Relaxed structures from a DFT study of interstitial Au in Zn2SnO4 (P4122)

They can include metastable forms and reference structures, such as a clean host or a free molecule. Learned potentials proposed many of the starting structures, and made any amorphous part.

A periodic cell (AuO64Sn16Zn32, charge +5), relaxed in HSE06 with forces of up to 0.21 eV/Å left:
113
Lattice="6.133 6.133 -8.6148 6.133 -6.133 -8.6148 -6.133 6.133 -8.6148" pbc="T T T"
Zn 4.776 6.132 -23.727
O 4.554 3.293 -21.678
O 4.549 6.035 -21.676
Zn 6.143 4.758 -21.593
O 7.689 3.224 -21.438
Zn 4.565 7.589 -20.634
O 2.934 4.574 -19.5
Sn 7.608 3.142 -19.422
O 6.2 4.57 -19.431
O 2.966 1.596 -19.214
O 6.167 1.577 -19.173
O 9.019 1.63 -19.249
O 3.079 7.844 -19.228
Zn 4.565 4.712 -18.376
O 1.596 0.085 -17.27
O 7.613 2.922 -17.269
O 1.598 3.01 -17.301
O 1.541 6.199 -17.294
O 1.594 9.041 -17.29
O 10.667 0.084 -17.186
O 7.578 0.234 -17.244
O 4.661 0.285 -17.232
Sn 9.262 1.49 -17.216
Au 6.129 1.595 -17.186
Sn 2.958 1.524 -17.142
O 4.646 2.926 -17.096
O 4.542 6.158 -17.101
Sn 3.033 7.515 -17.128
Zn 1.566 10.69 -16.153
Zn 1.523 4.637 -16.114
O 6.055 1.592 -15.199
O 9.319 1.644 -15.178
Zn -1.398 6.149 -15.182
O -0.069 1.614 -15.144
O 3.227 1.607 -15.131
Sn -1.438 3.102 -15.07
O -0.116 7.701 -15.1
O 3.183 7.707 -15.086
Sn -1.453 9.225 -15.122
O -0.076 10.702 -15.064
O 3.205 -1.542 -14.968
O 6.009 -1.531 -14.998
Zn 4.668 -0.018 -14.98
Sn 4.637 3.13 -14.954
O -0.104 4.619 -14.99
Zn 4.743 6.165 -14.991
O 3.174 4.564 -14.94
O 6.05 4.555 -14.945
Zn 1.514 7.707 -13.997
Zn 1.515 1.586 -13.947
Zn 7.774 1.581 -13.932
O 4.519 -2.885 -12.966
Sn 9.153 -1.416 -12.968
O -1.584 3.23 -13.009
Zn 0.034 4.761 -12.963
Sn 3.048 -1.392 -12.905
Zn 6.103 -1.358 -12.891
O 4.542 -0.025 -12.945
O 7.689 -0.033 -12.857
O 4.535 3.221 -12.939
Sn 3.058 4.734 -12.879
O 4.557 6.076 -12.901
O 7.736 -2.933 -12.807
O 1.54 -0.036 -12.835
O 1.574 3.25 -12.793
O 7.729 3.212 -12.785
Zn 6.126 4.775 -12.844
O 1.551 6.098 -12.815
O -1.573 6.06 -12.585
Zn -1.772 7.912 -12.002
Zn 4.578 1.559 -11.774
Sn 7.566 -3.021 -10.759
O 2.915 -1.55 -10.838
O 6.196 -1.554 -10.827
Zn 1.344 0.047 -10.756
Zn 7.487 -0.003 -10.754
O -3.058 4.5 -10.827
O 0.028 4.57 -10.761
O 2.905 4.606 -10.805
O 6.253 4.572 -10.77
Zn 1.522 6.153 -10.796
O 6.199 -4.511 -10.663
O 2.884 1.582 -10.662
O 6.238 1.578 -10.708
O -0.049 1.722 -10.704
Sn 1.481 3.086 -10.743
Sn 7.591 3.063 -10.719
Zn -1.529 5.811 -10.521
Zn -1.482 3.285 -10.24
Zn 4.586 -1.506 -9.709
Zn 4.606 4.569 -9.675
O 1.541 0.087 -8.662
O 1.561 2.945 -8.693
Zn 6.119 -4.732 -8.602
O 4.541 0.103 -8.597
Zn 6.116 1.414 -8.619
Sn 3.045 1.457 -8.6
O 4.515 -3.141 -8.512
Zn -0.006 1.346 -8.488
O 4.532 2.931 -8.545
O -1.577 2.797 -8.411
Zn 1.483 4.502 -7.464
Zn 1.524 -1.414 -7.421
O 3.211 1.572 -6.531
O -0.079 1.582 -6.425
Sn -1.463 3.067 -6.393
O 3.163 4.561 -6.407
O 3.221 -1.502 -6.338
Zn 1.555 1.561 -5.353
Sn 3.041 -1.438 -4.306
O 1.591 -0.054 -4.182
Zn -1.538 1.603 -3.221
Zn 1.311 0.047 -2.128

A periodic cell (AuO64Sn16Zn32, charge +4, net moment 1 μB), relaxed in HSE06 with forces of up to 0.18 eV/Å left:
113
Lattice="6.133 6.133 -8.6148 6.133 -6.133 -8.6148 -6.133 6.133 -8.6148" pbc="T T T"
Zn 4.793 6.124 -23.725
O 4.554 3.285 -21.667
O 4.557 6.026 -21.671
Zn 6.143 4.745 -21.573
O 7.694 3.223 -21.43
Zn 4.564 7.583 -20.635
O 2.914 4.59 -19.507
Sn 7.609 3.13 -19.405
O 6.19 4.559 -19.413
O 9.039 1.633 -19.255
O 2.947 1.623 -19.228
O 6.172 1.573 -19.208
O 3.076 7.848 -19.228
Zn 4.54 4.683 -18.332
O 1.6 0.104 -17.277
O 7.757 0.067 -17.284
O 7.655 2.915 -17.273
O 1.52 3.006 -17.309
O 1.539 6.204 -17.293
O 1.591 9.049 -17.294
O 10.724 0.085 -17.18
O 4.621 0.306 -17.238
Sn 9.264 1.449 -17.213
Au 6.138 1.591 -17.195
Sn 2.955 1.567 -17.147
O 4.433 3.069 -17.071
O 4.544 6.187 -17.102
Sn 3.028 7.522 -17.124
Zn 1.516 4.632 -16.116
O 6.037 1.615 -15.185
O 9.321 1.632 -15.169
Zn -1.396 6.144 -15.174
O -0.072 1.611 -15.122
O 3.205 1.608 -15.121
Sn -1.444 3.092 -15.065
O -0.107 7.691 -15.091
O 3.183 7.725 -15.084
Sn -1.443 9.217 -15.11
O -0.061 10.689 -15.053
O 3.205 -1.537 -14.97
O 6.02 -1.521 -15.014
Zn 4.671 0.003 -15.006
Sn 4.618 3.149 -14.994
O -0.109 4.614 -14.98
O 6.047 4.568 -14.958
Zn 4.74 6.172 -14.991
O 3.147 4.592 -14.924
Zn 7.735 1.588 -13.961
Zn 1.522 7.701 -13.977
Zn 1.522 1.582 -13.945
O 4.52 -2.878 -12.973
Sn 9.153 -1.413 -12.97
O 4.541 -0.023 -12.955
O -1.591 3.228 -13.002
O 4.535 3.227 -12.962
Sn 3.048 -1.389 -12.904
Zn 6.106 -1.343 -12.91
O 7.692 -0.025 -12.867
Sn 3.06 4.734 -12.876
Zn 0.034 4.762 -12.95
Zn 6.124 4.767 -12.859
O 4.558 6.078 -12.905
O 7.726 -2.921 -12.822
O 1.536 -0.042 -12.827
O 1.572 3.245 -12.789
O 7.728 3.216 -12.79
O 1.552 6.096 -12.789
O -1.572 6.059 -12.57
Zn -1.701 7.922 -11.938
Zn 4.578 1.568 -11.797
Sn 7.551 -3.015 -10.772
O 2.915 -1.552 -10.839
O 6.183 -1.544 -10.838
Zn 7.488 -0.003 -10.761
O -3.062 4.499 -10.824
O 0.026 4.551 -10.759
O 2.93 4.571 -10.813
O 6.253 4.573 -10.775
Zn 1.532 6.137 -10.754
O 6.193 -4.509 -10.689
Zn 1.335 0.03 -10.748
O 2.892 1.571 -10.663
O 6.236 1.581 -10.714
O -0.045 1.709 -10.705
Sn 1.485 3.074 -10.744
Sn 7.589 3.067 -10.726
Zn -1.526 5.807 -10.492
Zn -1.482 3.281 -10.249
Zn 4.581 -1.523 -9.705
Zn 4.614 4.572 -9.665
O 1.547 0.076 -8.66
O 1.564 2.918 -8.694
Zn 6.127 -4.707 -8.604
O 4.549 0.093 -8.593
Sn 3.051 1.442 -8.6
Zn 6.116 1.413 -8.621
O 4.513 -3.155 -8.505
Zn 0.001 1.346 -8.487
O 4.537 2.921 -8.537
O -1.585 2.811 -8.414
Zn 1.509 4.537 -7.503
Zn -4.561 4.582 -7.546
Zn 1.524 -1.454 -7.444
O 3.219 1.562 -6.529
O -0.078 1.59 -6.426
Sn -1.453 3.084 -6.399
O 3.182 4.545 -6.4
O 3.219 -1.509 -6.334
Zn 1.559 1.563 -5.352
Sn 3.042 -1.43 -4.299
O 1.587 -0.054 -4.185
Zn -1.547 1.605 -3.228
Zn 1.311 0.055 -2.125

A periodic cell (AuO64Sn16Zn32, charge +3), relaxed in HSE06:
113
Lattice="6.133 6.133 -8.6148 6.133 -6.133 -8.6148 -6.133 6.133 -8.6148" pbc="T T T"
Zn 4.745 6.153 -23.725
O 4.548 3.327 -21.722
O 4.553 6.055 -21.662
Zn 6.145 4.777 -21.602
O 7.701 3.257 -21.49
Zn 4.588 7.607 -20.606
Sn 7.52 3.064 -19.462
O 2.958 4.558 -19.476
O 6.172 4.561 -19.435
O 9.027 1.618 -19.271
O 3.02 1.59 -19.227
O 3.105 7.887 -19.202
Zn 4.576 4.641 -18.307
O 1.612 0.098 -17.257
O 7.61 0.185 -17.275
O 7.636 2.921 -17.303
O 1.628 2.987 -17.294
O 1.563 6.198 -17.273
O 1.618 9.058 -17.266
O 10.669 0.096 -17.192
O 4.655 0.245 -17.223
Zn 0 1.393 -17.214
Sn 9.231 1.482 -17.229
Au 6.146 1.561 -17.154
Sn 3.019 1.51 -17.124
O 4.554 6.163 -17.098
Sn 3.052 7.521 -17.117
O 4.65 2.923 -17.036
Zn 1.562 4.607 -16.099
O 9.303 1.635 -15.171
O -0.076 1.611 -15.139
O 3.208 1.6 -15.102
Sn -1.453 3.092 -15.082
Zn -1.403 6.158 -15.127
O -0.119 7.724 -15.115
O 3.196 7.72 -15.083
Sn -1.455 9.258 -15.149
O -0.075 10.73 -15.084
O 6.045 -1.542 -14.964
O 9.292 -1.545 -15.022
O -0.103 4.602 -15.025
Zn 4.765 6.142 -14.994
O 3.239 -1.524 -14.945
Zn 4.754 0.028 -14.901
Sn 4.701 3.075 -14.892
O 3.217 4.534 -14.935
O 6.075 4.562 -14.927
O 5.966 1.575 -14.654
Zn 1.525 1.578 -13.956
Zn 1.511 7.714 -13.991
Zn 7.725 1.584 -13.883
O 4.534 -2.899 -12.952
Sn 9.165 -1.409 -12.952
O -1.585 3.22 -13.019
Zn 0.039 4.739 -12.991
Sn 3.044 -1.407 -12.876
Zn 6.116 -1.367 -12.853
O 4.521 3.272 -12.857
Sn 3.069 4.735 -12.886
O 1.568 6.06 -12.902
O 4.568 6.089 -12.899
O 7.748 -2.933 -12.795
O 4.537 -0.08 -12.83
O 1.539 -0.033 -12.822
O 7.715 -0.048 -12.781
O 1.573 3.237 -12.794
Zn 6.133 4.789 -12.824
O 7.752 3.237 -12.733
O -1.58 6.045 -12.742
Zn -1.628 7.918 -12.054
Zn 4.608 1.571 -11.781
O 0.068 7.656 -11.086
O 2.866 -1.602 -10.822
O 6.211 -1.582 -10.782
O -3.038 4.564 -10.823
O 0.011 4.563 -10.8
O 2.883 4.623 -10.808
Zn 1.478 6.192 -10.849
O 6.23 -4.525 -10.664
Sn 7.604 -3.042 -10.744
Zn 1.347 0.007 -10.739
Zn 7.487 -0.021 -10.722
O 2.894 1.586 -10.656
O 6.262 1.589 -10.677
O -0.033 1.715 -10.684
Sn 1.482 3.087 -10.748
Sn 7.606 3.089 -10.689
O 6.269 4.594 -10.741
Zn -1.437 5.937 -10.551
Zn -1.5 3.371 -10.208
Zn 4.554 -1.527 -9.711
Zn 4.591 4.595 -9.691
O 1.543 0.084 -8.656
O 1.567 2.954 -8.694
O 4.54 0.095 -8.585
Zn 6.121 1.396 -8.604
Sn 3.046 1.451 -8.602
O 4.528 2.941 -8.563
O 4.516 -3.163 -8.52
Zn 0.003 1.357 -8.495
O -1.559 2.809 -8.399
Zn 1.519 -1.479 -7.466
Zn -4.532 4.589 -7.514
Zn 1.487 4.572 -7.506
O 3.211 1.595 -6.54
O 3.207 -1.525 -6.353
O -0.071 1.582 -6.426
Sn -1.444 3.08 -6.377
Zn 1.563 1.566 -5.348
Sn 3.045 -1.434 -4.311
O 1.594 -0.046 -4.183
Zn -1.53 1.598 -3.2
Zn 1.38 0.05 -2.114

A periodic cell (AuO64Sn16Zn32, charge +2, net moment 1 μB), relaxed in HSE06 with forces of up to 0.21 eV/Å left:
113
Lattice="6.133 6.133 -8.6148 6.133 -6.133 -8.6148 -6.133 6.133 -8.6148" pbc="T T T"
Zn 4.746 6.116 -23.698
O 4.547 3.192 -21.631
Zn 6.172 4.766 -21.594
O 4.566 6.045 -21.585
O 7.75 3.197 -21.47
Sn 3.072 4.685 -21.542
Zn 4.578 7.67 -20.455
O 2.97 4.511 -19.482
O 6.312 4.581 -19.531
Sn 7.62 3.049 -19.411
O 2.903 1.574 -19.275
O 6.206 1.598 -19.318
O 9.076 1.576 -19.288
O 2.915 7.764 -19.314
Zn 4.746 4.652 -18.527
O 1.796 6.146 -17.507
O 7.719 0.058 -17.289
O 7.699 2.925 -17.343
O 1.61 2.966 -17.349
Sn 3.128 7.667 -17.286
O 1.544 9.037 -17.315
O 1.538 0.097 -17.241
O 4.573 0.116 -17.191
O 10.686 0.096 -17.159
Zn -0.025 1.442 -17.181
Sn 3.052 1.423 -17.23
Zn 6.172 1.358 -17.244
Sn 9.188 1.446 -17.23
O 4.521 6.159 -17.221
O 4.407 3.1 -17.124
Zn 2.862 4.464 -16.893
Zn 7.647 4.56 -16.161
Au 0.659 5.366 -16.102
O 9.264 1.54 -15.159
O 3.212 1.607 -15.18
O 6.064 1.561 -15.171
O 3.195 7.721 -15.226
Zn 4.744 -0.01 -15.086
O -0.125 1.599 -15.094
O -0.107 7.658 -15.144
Sn -1.467 9.205 -15.055
O 9.331 -1.59 -14.981
Sn -1.584 3.005 -14.984
Sn 4.732 3.046 -15.025
O 3.283 4.579 -14.977
O 6.061 4.557 -15.004
Zn 4.769 6.142 -15.031
O -0.078 10.666 -15.039
O -0.371 4.566 -14.702
Zn 1.539 1.593 -14.015
Zn 7.65 1.551 -13.982
Zn 1.567 7.696 -14.002
O 4.557 -2.937 -13.032
O 4.58 -0.07 -12.99
O 4.519 3.204 -12.994
O 4.519 6.063 -12.956
Sn 3.086 -1.436 -12.949
Zn 6.128 -1.41 -12.944
O 1.605 -0.059 -12.915
O 7.704 -0.085 -12.883
O -1.711 3.18 -12.942
Sn 3.023 4.695 -12.924
Zn 6.08 4.76 -12.884
O -1.688 6.086 -12.871
O 1.537 6.069 -12.876
O 7.71 -2.927 -12.838
O 1.568 3.21 -12.815
O 7.639 3.198 -12.812
Zn -0.096 4.807 -12.758
Zn 4.545 1.548 -11.863
Zn -1.578 7.722 -11.792
O 2.962 -1.592 -10.887
Zn 7.465 0.043 -10.886
O 2.899 4.554 -10.86
Sn 7.558 -3.082 -10.796
O 6.211 -1.567 -10.819
Zn 1.453 0.027 -10.818
Sn 1.427 3.063 -10.764
Sn 7.54 3.087 -10.772
O -3.259 4.565 -10.804
O 0.064 4.569 -10.778
O 6.164 4.563 -10.783
Zn 1.407 6.141 -10.759
O 6.172 -4.54 -10.677
O 0.073 1.555 -10.709
O 2.931 1.58 -10.667
O 6.171 1.585 -10.704
Zn 4.572 -1.574 -9.698
Zn -1.575 4.614 -9.693
Zn 4.529 4.628 -9.689
O 1.576 0.052 -8.677
Zn 6.014 1.617 -8.687
O 1.572 2.919 -8.708
Zn 0.015 1.36 -8.62
Sn 3.03 1.441 -8.615
O 4.509 -3.172 -8.45
O 4.575 0.083 -8.535
O -1.552 2.962 -8.537
O 4.493 2.956 -8.504
Zn -4.582 4.591 -7.532
Zn 1.551 4.574 -7.544
O -0.088 1.561 -6.536
O 3.149 1.603 -6.546
Sn -1.436 3.07 -6.467
O -2.92 4.548 -6.397
O -0.072 4.558 -6.424
O 3.091 -1.594 -6.31
Zn 4.435 0.063 -6.295
Zn 1.496 1.545 -5.352
Sn 2.978 -1.447 -4.244
O 1.505 -0.062 -4.215
Zn -1.555 1.557 -3.231
Zn 1.323 0.007 -2.109

A periodic cell (AuO64Sn16Zn32, charge +1), relaxed in HSE06 with forces of up to 0.10 eV/Å left:
113
Lattice="6.133 6.133 -8.6148 6.133 -6.133 -8.6148 -6.133 6.133 -8.6148" pbc="T T T"
Zn 4.742 6.146 -23.688
O 6.038 4.577 -23.646
O 4.536 3.223 -21.622
Zn 6.161 4.772 -21.587
O 4.555 6.06 -21.578
O 7.74 3.196 -21.474
Sn 3.064 4.698 -21.527
Zn 4.565 7.684 -20.455
O 2.972 4.489 -19.473
O 6.294 4.582 -19.519
Sn 7.617 3.059 -19.416
O 2.92 1.543 -19.301
O 6.208 1.601 -19.323
O 9.076 1.583 -19.285
O 2.921 7.772 -19.308
Zn 4.732 4.638 -18.491
O 1.808 6.14 -17.533
O 1.634 2.866 -17.375
O 1.551 0.057 -17.251
O 7.728 0.066 -17.293
O 7.699 2.929 -17.344
Sn 3.118 7.647 -17.275
O 1.537 9.027 -17.302
O 4.595 0.089 -17.195
O 10.692 0.1 -17.164
Zn -0.005 1.431 -17.185
Sn 3.069 1.383 -17.247
Zn 6.175 1.361 -17.249
Sn 9.2 1.457 -17.225
O 4.534 6.16 -17.209
O 4.425 3.072 -17.123
Zn 2.803 4.393 -16.836
Zn 7.667 4.578 -16.17
Au 0.704 5.362 -16.101
Zn 1.534 10.704 -16.137
O 6.086 1.542 -15.167
O 3.234 1.582 -15.186
O 9.279 1.555 -15.157
O 3.191 7.716 -15.218
Zn 4.742 -0.015 -15.078
O -0.114 1.609 -15.099
O -0.157 7.75 -15.108
Sn -1.494 9.245 -15.062
O 9.307 -1.557 -14.971
Sn -1.562 3.029 -14.997
Sn 4.761 3.027 -15.016
O 3.362 4.55 -14.96
O 6.096 4.539 -15.002
Zn 4.79 6.122 -15.044
O -0.358 4.572 -14.695
Zn 1.554 1.591 -14.028
Zn 7.671 1.557 -13.973
Zn 1.529 7.681 -14.034
O 4.55 -2.94 -13.028
O 4.573 -0.073 -12.978
O 4.542 3.186 -12.977
O 4.535 6.061 -12.955
Sn 3.077 -1.438 -12.938
Zn 6.121 -1.418 -12.933
O 1.6 -0.053 -12.91
O 7.694 -0.077 -12.864
O -1.718 3.177 -12.95
Sn 3.039 4.692 -12.932
Zn 6.09 4.75 -12.885
O -1.687 6.103 -12.893
O 1.56 6.08 -12.865
O 7.704 -2.926 -12.839
O 1.583 3.209 -12.832
O 7.642 3.197 -12.805
Zn -0.085 4.845 -12.779
Zn 4.543 1.545 -11.837
Zn -1.571 7.732 -11.814
Zn 4.575 7.685 -11.846
O 2.958 -1.585 -10.878
Zn 7.444 0.028 -10.864
O 2.902 4.559 -10.867
Sn 7.566 -3.105 -10.799
O 6.208 -1.592 -10.824
Zn 1.437 0.03 -10.81
Sn 1.42 3.072 -10.783
Sn 7.535 3.075 -10.757
O -3.259 4.56 -10.818
O 0.059 4.579 -10.799
O 6.167 4.557 -10.784
Zn 1.419 6.146 -10.764
O 6.175 -4.56 -10.693
O 0.061 1.571 -10.723
O 2.904 1.595 -10.677
O 6.163 1.578 -10.681
Zn 4.589 -1.537 -9.668
Zn -1.578 4.595 -9.71
Zn 4.532 4.624 -9.689
O 1.54 0.07 -8.683
O 1.544 2.947 -8.718
O 4.489 0.123 -8.558
Zn -0.005 1.374 -8.629
Sn 2.999 1.471 -8.616
Zn 6.005 1.556 -8.635
O 4.517 -3.168 -8.461
O -1.561 2.957 -8.539
O 4.48 2.977 -8.512
Zn 1.537 4.588 -7.541
O -0.094 1.563 -6.532
O 3.128 1.625 -6.548
Sn -1.452 3.061 -6.465
O -2.926 4.548 -6.388
O -0.083 4.551 -6.416
O 3.104 -1.58 -6.325
Zn 4.487 0.087 -6.344
Zn 1.502 1.545 -5.361
Sn 2.989 -1.44 -4.263
O 1.506 -0.063 -4.224
Zn 1.33 -0.005 -2.118

A periodic cell (AuO64Sn16Zn32, charge +3, net moment 2 μB), relaxed in HSE06 with forces of up to 0.18 eV/Å left:
113
Lattice="6.133 6.133 -8.6148 6.133 -6.133 -8.6148 -6.133 6.133 -8.6148" pbc="T T T"
Zn 4.773 6.139 -23.723
O 4.549 3.294 -21.672
O 4.552 6.033 -21.66
Zn 6.141 4.753 -21.567
O 7.694 3.237 -21.43
Zn 4.569 7.589 -20.618
O 2.927 4.583 -19.489
O 6.183 1.572 -19.368
Sn 7.591 3.124 -19.391
O 6.183 4.573 -19.412
O 9.048 1.631 -19.262
O 2.956 1.618 -19.232
O 3.077 7.851 -19.216
Zn 4.551 4.649 -18.304
O 1.554 0.111 -17.269
O 7.74 0.102 -17.278
O 1.548 2.998 -17.305
O 7.768 3.01 -17.304
O 1.539 6.2 -17.278
O 1.591 9.051 -17.282
O 10.698 0.104 -17.174
O 4.49 0.175 -17.216
Sn 9.247 1.49 -17.208
Au 6.129 1.554 -17.159
Sn 2.969 1.533 -17.136
O 4.48 3.017 -17.058
O 4.541 6.18 -17.097
Sn 3.029 7.521 -17.119
Zn 1.529 4.614 -16.106
O 9.313 1.642 -15.154
O -0.078 1.613 -15.104
O 3.185 1.609 -15.105
Sn -1.449 3.093 -15.059
Zn -1.401 6.151 -15.146
O -0.112 7.702 -15.086
O 3.182 7.721 -15.08
Sn -1.449 9.23 -15.108
O -0.07 10.704 -15.052
O 9.31 -1.574 -15.006
O 3.199 -1.549 -14.958
O 6.028 -1.534 -15.001
Zn 4.686 0.001 -15.02
O 6.01 1.596 -14.995
Sn 4.638 3.116 -14.976
O -0.105 4.614 -14.978
O 6.056 4.564 -14.955
Zn 4.751 6.157 -14.993
O 3.166 4.578 -14.924
Zn 1.52 7.714 -13.965
Zn 1.522 1.585 -13.94
Zn 7.711 1.588 -13.939
O 4.524 -2.882 -12.97
Sn 9.155 -1.416 -12.953
O -1.592 3.227 -12.993
Sn 3.045 -1.394 -12.896
Zn 6.107 -1.343 -12.898
O 4.538 -0.036 -12.935
O 4.53 3.239 -12.937
Sn 3.063 4.733 -12.878
Zn 0.031 4.765 -12.945
Zn 6.126 4.766 -12.855
O 4.562 6.079 -12.904
O 7.726 -2.918 -12.812
O 1.535 -0.037 -12.82
O 7.7 -0.031 -12.834
O 1.57 3.248 -12.78
O 7.728 3.223 -12.769
O 1.558 6.089 -12.813
O -1.58 6.054 -12.598
Zn -1.631 7.933 -11.923
Zn 4.583 1.566 -11.8
Sn 7.566 -3.021 -10.762
O 6.189 -1.551 -10.82
O 2.914 -1.545 -10.842
O -3.071 4.506 -10.822
O 0.02 4.553 -10.765
O 2.918 4.588 -10.81
O 6.246 4.576 -10.763
Zn 1.514 6.172 -10.765
O 6.197 -4.508 -10.691
Zn 1.345 0.028 -10.739
Zn 7.488 -0.008 -10.744
O 2.898 1.583 -10.658
O 6.237 1.58 -10.7
O -0.042 1.716 -10.693
Sn 1.485 3.083 -10.735
Sn 7.588 3.071 -10.713
Zn -1.508 5.846 -10.481
Zn -1.495 3.316 -10.231
Zn 4.572 -1.524 -9.698
Zn 4.6 4.596 -9.659
O 1.547 0.094 -8.653
O 1.567 2.939 -8.687
Zn 6.115 -4.696 -8.598
O 4.544 0.1 -8.582
Zn 6.115 1.411 -8.608
Sn 3.048 1.456 -8.596
O 4.553 -3.155 -8.498
Zn -0.002 1.35 -8.49
O 4.535 2.934 -8.533
O -1.58 2.803 -8.408
Zn 1.533 -1.48 -7.471
Zn -4.561 4.594 -7.541
Zn 1.509 4.573 -7.511
O 3.215 1.575 -6.526
O -0.078 1.586 -6.423
Sn -1.454 3.081 -6.392
O 3.224 -1.501 -6.327
Zn 1.558 1.567 -5.342
Sn 3.038 -1.43 -4.294
O 1.581 -0.052 -4.181
Zn -1.55 1.605 -3.22
Zn 1.315 0.056 -2.117

A periodic cell (AuO64Sn16Zn32, charge +5), relaxed in DD-RSH-CAM with forces of up to 0.33 eV/Å left:
113
Lattice="6.133 6.133 -8.6148 6.133 -6.133 -8.6148 -6.133 6.133 -8.6148" pbc="T T T"
Zn 4.763 6.133 -23.726
O 4.544 3.29 -21.691
O 4.543 6.019 -21.674
Zn 6.141 4.746 -21.595
O 7.691 3.222 -21.424
Zn 4.573 7.581 -20.639
O 2.935 4.564 -19.51
Sn 7.61 3.141 -19.417
O 6.216 4.566 -19.429
O 2.972 1.596 -19.208
O 6.177 1.579 -19.158
O 9.01 1.637 -19.232
O 3.09 7.863 -19.218
Zn 4.572 4.719 -18.376
O 1.602 0.107 -17.264
O 7.606 2.916 -17.277
O 1.612 3.008 -17.314
O 1.549 6.217 -17.295
O 1.604 9.042 -17.302
O 10.656 0.106 -17.185
O 4.666 0.31 -17.233
O 7.572 0.263 -17.241
Sn 9.254 1.503 -17.21
Au 6.126 1.603 -17.188
Sn 2.967 1.531 -17.149
O 4.65 2.919 -17.09
O 4.534 6.174 -17.103
Sn 3.036 7.525 -17.13
Zn 1.56 10.698 -16.152
Zn 1.52 4.642 -16.117
O 6.043 1.602 -15.215
O 9.318 1.655 -15.184
Zn -1.407 6.151 -15.195
O -0.089 1.622 -15.139
O 3.234 1.616 -15.149
Sn -1.447 3.105 -15.067
O -0.131 7.709 -15.106
O 3.18 7.713 -15.099
Sn -1.463 9.225 -15.124
O -0.095 10.696 -15.067
O 3.204 -1.552 -14.956
O 5.992 -1.545 -14.994
Zn 4.663 -0.02 -14.982
Sn 4.633 3.13 -14.961
O -0.118 4.614 -14.992
Zn 4.727 6.163 -14.99
O 3.177 4.555 -14.93
O 6.034 4.552 -14.945
Zn 1.508 7.699 -13.997
Zn 1.514 1.579 -13.95
Zn 7.774 1.576 -13.926
O 4.509 -2.889 -12.976
Sn 9.155 -1.426 -12.966
O -1.589 3.231 -13.016
O 4.531 3.218 -12.955
Zn 0.036 4.752 -12.962
Sn 3.047 -1.405 -12.905
Zn 6.101 -1.371 -12.89
O 7.697 -0.052 -12.858
O 4.535 -0.045 -12.945
Sn 3.059 4.72 -12.879
O 4.549 6.056 -12.899
O 7.747 -2.937 -12.795
O 1.547 -0.055 -12.838
O 1.58 3.25 -12.781
O 7.745 3.214 -12.771
Zn 6.128 4.763 -12.844
O 1.56 6.08 -12.815
O -1.578 6.05 -12.579
Zn -1.778 7.908 -12.011
Zn 4.584 1.554 -11.778
Sn 7.576 -3.023 -10.759
O 2.913 -1.56 -10.848
O 6.212 -1.562 -10.826
Zn 1.362 0.046 -10.757
Zn 7.491 -0.006 -10.754
O -3.047 4.497 -10.834
O 0.033 4.566 -10.762
O 2.9 4.6 -10.816
O 6.271 4.567 -10.768
Zn 1.528 6.154 -10.796
O 6.218 -4.506 -10.664
O 2.879 1.593 -10.653
O 6.258 1.587 -10.711
O -0.043 1.738 -10.704
Sn 1.482 3.09 -10.742
Sn 7.604 3.067 -10.718
Zn -1.517 5.809 -10.523
Zn -1.477 3.273 -10.236
Zn 4.589 -1.501 -9.709
Zn 4.61 4.579 -9.673
O 1.548 0.107 -8.659
O 1.566 2.946 -8.703
Zn 6.118 -4.719 -8.6
O 4.535 0.122 -8.604
Zn 6.118 1.428 -8.624
Sn 3.044 1.47 -8.604
O 4.504 -3.14 -8.5
Zn -0.007 1.355 -8.483
O 4.523 2.934 -8.537
O -1.579 2.791 -8.403
Zn 1.475 4.495 -7.455
Zn 1.519 -1.402 -7.415
O 3.207 1.583 -6.548
O -0.098 1.585 -6.422
Sn -1.475 3.064 -6.394
O 3.16 4.551 -6.395
O 3.224 -1.505 -6.323
Zn 1.546 1.554 -5.353
Sn 3.047 -1.443 -4.3
O 1.599 -0.072 -4.182
Zn -1.534 1.595 -3.221
Zn 1.321 0.047 -2.125
